Compound, Space group, Functional, Formation enthalpy [eV/atom]
CdZnGeO4, "Pmc21, No. 26", r²SCAN, -1.48